[r²SCAN+rVV10] Sn₂Zn₂Sb₃P (space group C2): phonon thermal conductivity κph in the direction where it is highest, from the Boltzmann equation with r2SCAN at 300 K = 10.95 W/(m K)
[HSE06] Sn₂InI₅ (space group I4/mcm) (remark: or more): me* (HSE06, heaviest direction) = 50 m_e
[r2SCAN] In₆S₇ (space group P2₁/m): shear modulus = 22 GPa, elastic modulus = 57 GPa
[r2SCAN] Nb₂TiC (space group Cmmm): ωp,mid/ωp,max (principal values) = 0.67, solar absorptivity of a planar surface = 41 %, luminous transmittance in daylight (200 nm film) = 0.00 %, −ε′/ε″ (555 nm) = 0.00, R(555 nm) = 51 %, polarization-dependent reflectance difference (555 nm) = 6 points
[r²SCAN+rVV10] Ti₄CaO₉ (space group P4/n): shear modulus = 43 GPa, elastic modulus = 96 GPa
[GW (G0W0@r²SCAN)] 8H-SiC (space group P6₃mc): calculated bandgap energy = 3.01 eV; vs expt.: band gap 2.86 eV (8H, indirect, exciton gap)
[HSE06] α-AlLi₅O₄: calculated bandgap energy = 6.60 eV
[r²SCAN+rVV10] Be2Sn2AsP3 (space group C2): shear modulus = 53 GPa, elastic modulus = 130 GPa